First-principles data

Ta$_5$Mo$_4$Pt intermetallic (P4/mmm), (101) surface, 9.5 Å thick by DFT (PBEsol) → E$_{surf}$ 3.29 J/m^2